Simulation summary

Task: estimate the r2SCAN on HSE06 geometries result for Te on O's site in monoclinic HfO2 [P21/c] (charge -1, spin 1/2, on the O site with 3 Hf at a mean 2.08 Å, about C1 symmetry, nucleus: Hf with 7 O at 2.05 to 2.28 Å, 5.45 Å from the atom with the most spin).
Answer: spin-up minus spin-down electron count in the atom's Voronoi cell 0.006 electrons

Q: What does PBEsol on HSE06 geometries give for interstitial vanadium (V, which isn't a vacancy) in zinc-blende SiGe [F-43m] (an ordered alloy, charge +1, spin 2, about Td symmetry, nucleus: Si with 4 Ge at 2.40 Å, 4.62 Å from the atom with the most spin, mean of 12 alike) (remark: the ground state is unsure; not a gapped ground state in this method)?
A: The spin-up minus spin-down electron count in the atom's Voronoi cell is 0.008 electrons.

Q: What does PBEsol on HSE06 geometries give for selenium on the phosphorus site complexed with a vacant indium site in ZB InP (charge -1, spin 1/2, about Cs symmetry, nucleus: In with 4 P at 2.53 to 2.60 Å, 6.39 Å from the atom with the most spin, mean of 2 alike)?
A: The spin-up minus spin-down electron count in the atom's Voronoi cell is 0.009 electrons.

Task: estimate the DD-PBE0 on HSE06 geometries result for carbon on the oxygen site complexed with titanium on the gallium site in beta-Ga2O3 [C2/m] (charge 0, spin 1/2, on the Ga site with 6 O at a mean 2.00 Å and the O site with 3 Ga at a mean 1.87 Å, about Cs symmetry, nucleus: Ti with 1 C at 1.91 Å and 5 O at 1.92 to 2.15 Å, part of the defect, 1.91 Å from the atom with the most spin) (remark: this charge is never the stable one).
Answer: spin-up minus spin-down electron count in the atom's Voronoi cell 0.123 electrons

Q: What does r2SCAN on HSE06 geometries give for a substitutional beryllium impurity complexed with hydrogen at an interstitial site in diamond (C) (charge 0, spin 1/2, about Cs symmetry, nucleus: C with 1 H at 1.10 Å, 3 C at 1.52 to 1.54 Å and 1 Be at 1.87 Å, 2.75 Å from the atom with the most spin) (remark: probably depends on the cell's size)?
A: The spin-up minus spin-down electron count in the atom's Voronoi cell is 0.029 electrons.

Q: What does PBEsol on HSE06 geometries give for titanium on the silicon site complexed with nitrogen at an interstitial site in 4H-SiC (4H polytype, charge +2, spin 1/2, on the quasi-cubic site of Si, about Cs symmetry, nucleus: Si with 1 N at 1.83 Å and 3 C at 1.83 to 1.88 Å, 1.83 Å from the atom with the most spin)?
A: The spin-up minus spin-down electron count in the atom's Voronoi cell is 0.003 electrons.

Task: estimate the DFT-HSE06 result for aluminum on the gallium site complexed with cadmium on the gallium site in wurtzite GaN [P63mc] (charge 0, spin 1/2, about Cs symmetry, nucleus: Cd with 4 N at 2.14 to 2.26 Å, part of the defect, 2.26 Å from the atom with the most spin).
Answer: spin-up minus spin-down electron count in the atom's Voronoi cell 0.043 electrons, Ns↑ − Ns↓ in the atom's PAW sphere -0.016 electrons, local p-channel spin population (PAW-sphere projection) 0.024 electrons, Nd↑ − Nd↓ in the atom's PAW sphere 0.041 electrons and atomic f spin population ρf (PAW sphere) 0.003 electrons

Task: estimate the DFT-HSE06 result for antisite silicon on the hafnium sublattice complexed with titanium on the hafnium site in tetragonal HfSiO4 [I41/amd] (charge +1, spin 1/2, about C1 symmetry, nucleus: Hf with 8 O at 2.07 to 2.48 Å, 2.16 Å from the atom with the most spin).
Answer: spin-up minus spin-down electron count in the atom's Voronoi cell -0.011 electrons, local p-channel spin population (PAW-sphere projection) -0.001 electrons and Nd↑ − Nd↓ in the atom's PAW sphere -0.011 electrons

Task: estimate the r2SCAN on HSE06 geometries result for fluorine at an interstitial site in monoclinic InGaZnO4 [P2/m] (Ga and Zn ordered in rows, charge +2, spin 3/2, about Cs symmetry, nucleus: In with 6 O at 2.14 to 2.25 Å, 7.38 Å from the atom with the most spin, mean of 2 alike).
Answer: spin-up minus spin-down electron count in the atom's Voronoi cell -0.001 electrons

Task: estimate the r2SCAN on HSE06 geometries result for a carbon-vacancy complex in α-Ge (at the measured lattice, charge -1, spin 1/2, about Cs symmetry, nucleus: Ge with 4 Ge at 2.44 to 2.45 Å, 6.43 Å from the atom with the most spin) (remark: sensitive to the k-mesh).
Answer: spin-up minus spin-down electron count in the atom's Voronoi cell 0.010 electrons

Task: estimate the DFT-HSE06 result for Au on Si's site next to interstitial Mn in diamond cubic Si [Fd-3m] (charge 0, spin 2, about Cs symmetry, nucleus: Si with 3 Si at 2.33 to 2.38 Å, 1 Au at 2.47 Å and 1 Mn at 2.73 Å, 2.73 Å from the atom with the most spin, mean of 2 alike) (remark: sensitive to the k-mesh).
Answer: spin-up minus spin-down electron count in the atom's Voronoi cell -0.124 electrons, Ns↑ − Ns↓ in the atom's PAW sphere -0.009 electrons, local p-channel spin population (PAW-sphere projection) -0.052 electrons and Nd↑ − Nd↓ in the atom's PAW sphere 0.002 electrons

Task: estimate the PBEsol on HSE06 geometries result for Be on Ga's site next to a vacancy of As in zinc-blende GaAs [F-43m] (charge -1, spin 1/2, about Cs symmetry, nucleus: Ga with 4 As at 2.45 to 2.46 Å, 4.13 Å from the atom with the most spin, mean of 2 alike) (remark: this charge is never the stable one).
Answer: spin-up minus spin-down electron count in the atom's Voronoi cell 0.028 electrons